Simulation summary

AlFe3 (Pm-3n) by r²SCAN => permittivity at 633 nm (ε1) -6.9, permittivity at 633 nm (ε2) 21
RhF5 (C2/c) by HSE06 => calculated band gap 1.74 eV
TiFeIn5 (P4/mmm) by r²SCAN => shear modulus 31.4 GPa, Young's modulus 81.9 GPa, Poisson ratio 0.31, density 7.74 g/cm³, hydrostatic bulk modulus 69.6 GPa, universal anisotropy index 0.20
Zn5TiHf2 (I4/mmm) by r²SCAN => resistivity times mean free path along worst axis 40.8 ×10⁻¹⁶ Ω m²
Mn2Mo (P63/mmc) by r²SCAN => net moment 0.00 μB per atom
Sr2PdPt2 (C2/c) by r²SCAN => electrons per atom (filled shells, Pd 4d) 9.5, band centre from the Fermi level (filled shells, Pd 4d) -2.44 eV, electrons per atom (filled shells, Pt 5d) 9.4, band centre from the Fermi level (filled shells, Pt 5d) -2.72 eV
C4H6N8O4 (Fdd2) by r2SCAN+rVV10 => mean Bader basin volume (C) 5.4 Å³, mean Bader basin volume (H) 3.1 Å³, mean Bader basin volume (O) 15.5 Å³, mean Bader basin volume (N) 11.8 Å³
UCr2Na2S6 (C2/m) by r²SCAN => volume 21.2 Å³ per atom
Bi2TlLiCs2 (Ibam) by HSE06 => calculated least direct gap 0.22 eV, calculated band gap with spin-orbit coupling 0.00 eV
SnCuBi2S5 (Cmc21) by r²SCAN => nearest neighbours (Cu–S) 2.29 Å, nearest neighbours (Bi–S) 2.63 Å, nearest neighbours (Sn–S) 2.65 Å
Am2CoRaS5 (I4/mcm) by HSE06 => calculated least direct gap 1.14 eV
IrRu5Cr2 (Amm2) by r²SCAN => elastic constant (C44) 166 GPa, elastic constant (C55) 144 GPa, elastic constant (C66) 137 GPa
UKCs2S4 (P2/m) by r2SCAN+rVV10 => net moment 0.00 μB per atom
ZnK3Br5 (I4/mcm) by r2SCAN+rVV10 shifted to the HSE06 gap => onset of direct absorption at 1 per μm 4.96 eV, calculated onset above band gap 0.25 eV, onset of direct absorption at 10 per μm 5.69 eV, direct absorption at 589 nm 0.00 per μm, efficiency of an ideal solar cell 0.5 μm thick by direct absorption 0.0 %
PdIrSrGe2 (I-4m2) by r²SCAN => energy of formation -0.68 eV per atom
HfMg2BiO6 (R3) by r2SCAN shifted to the HSE06 gap => calculated onset above band gap 1.61 eV, onset of direct absorption at 10 per μm 2.76 eV, direct absorption at 589 nm 0.00 per μm, efficiency of an ideal solar cell 0.5 μm thick by direct absorption 3.1 %